DFT-HSE06 run on ZnInGaO4 (space group R3m), Si_O center, on the 3a site with 1 Zn + 3 In neighbours at a mean 2.13 Å (remark: this charge state isn't settled) finished: dNN(Si–O) at q = +6 = 1.62 angstrom, displacement of Si from the lattice site in charge state +6 = 2.36 angstrom, dNN(Si–O) at q = +4 = 1.62 angstrom, displacement of Si from the lattice site in charge state +4 = 3.09 angstrom
r2SCAN on r2SCAN+rVV10 geometries run on pristine W(110), surface W atom (bonded to 10 W, and to N of the adsorbate; 0.1 Å above the adsorbate-free surface's top heavy atom; one of 4 alike) beside the adsorbed product of the step Ti(NMe2)4 → Ti(NMe2)3* + NMe2*, coverage 0.88 per nm² (remark: the product may have lower forms) finished: ground-state q_Bader(W) = 0.26 e, Bader charge on core-ionised W, counting the hole's positive charge = -0.32 e, initial-state ΔBE(W 4f7/2) range across like atoms (max − min) = 0.19 eV
HSE06 on r2SCAN geometries run on non-crystalline Ga2O3, Ga atom (neighbours O at 1.84, 1.85, 1.89 and 1.99 Å; nearest metal Ga at 2.69 Å; 2.05 Å from the defect) at an O vacancy holding one H (charge 0; as H on metal; the missing O was bonded to 3 Ga; nearest metals Ga at 1.8 Å, Ga at 2.0 Å, Ga at 2.1 Å, Ga at 3.2 Å and Ga at 3.4 Å) (remark: not checked against measurements; a learned potential made the glass; this method's Ga and In couplings were 30 to 70% too small in two measured radicals; the isotropic part lacks core polarization; this form is never the stable one in HSE06) finished: ⁶⁹Ga isotropic hyperfine coupling constant = 483 MHz, ⁶⁹Ga hyperfine tensor eigenvalue closest to zero = 453 MHz, gallium-69 principal hyperfine parameter A of intermediate magnitude = 460 MHz, ⁶⁹Ga hyperfine principal value (largest in magnitude) = 537 MHz
r2SCAN + spin-orbit coupling run on LiAuSn (space group P6_3/mmc), r2SCAN structure finished: ballistic conductance per unit area across the (0001) plane = 0.576 ×10¹⁵ S/m², ballistic conductance per unit area across the (10-10) plane = 0.473 ×10¹⁵ S/m², ballistic conductance per unit area across the (11-20) plane = 0.470 ×10¹⁵ S/m², ballistic conductance per unit area across the (10-11) plane = 0.555 ×10¹⁵ S/m²
rev-vdW-DF2 run on dissociation of adsorbed cyclo[CCHCHCHCH] into cyclo[CCCHCHCH]* and H* on Mo(110) finished: dTS(C-H), breaking bond = 1.61 angstrom, rigid-slab imaginary frequency at the first-order saddle point, given as a positive number = 1031 cm⁻¹, Bader charge on the adsorbate in the transition state (net) = -1.29 e, ZPE(TS) − ZPE(reactant state) = -0.15 eV
DFT-HSE06 run on cubic Y2O3 (space group Ia-3), V_Y center, charge -2, spin 1/2, on the Y site with 6 O at a mean 2.28 Å, about C1 symmetry, nucleus: Y with 6 O at 2.23 to 2.32 Å, 2.3 Å from the atom with the most spin (remark: this charge is never the stable one) finished: Voronoi spin population of the atom = -0.006 electrons, s-projected spin magnetization within the atom's PAW sphere = -0.001 electrons, integrated p spin density inside the atomic PAW sphere = -0.004 electrons, d-projected spin magnetization within the atom's PAW sphere = -0.008 electrons, f-orbital spin population in the atom's PAW sphere = 0.001 electrons
scalar-relativistic r2SCAN run on I + Cs system (two neutral atoms in free space), lowest electronic state found, positive if the Cs end is positive finished: net electric dipole at a pair distance of 1.4 Å = 1.38 D, net electric dipole at a pair distance of 1.5 Å = 0.37 D, net electric dipole at a pair distance of 1.6 Å = 0.50 D, net electric dipole at a pair distance of 1.8 Å = 0.33 D, net electric dipole at a pair distance of 2 Å = 2.28 D, net electric dipole at a pair distance of 2.2 Å = 4.11 D
scalar-relativistic r2SCAN run on an isolated pair of neutral H and Ar atoms, lowest electronic state found, spin-unrestricted finished: ⟨S²⟩ at 0.05 Å = 0.75, ⟨S²⟩ at 0.07 Å = 0.75, ⟨S²⟩ at 0.1 Å = 0.75, ⟨S²⟩ at 0.125 Å = 0.75, ⟨S²⟩ at 0.15 Å = 0.75, ⟨S²⟩ at 0.2 Å = 0.75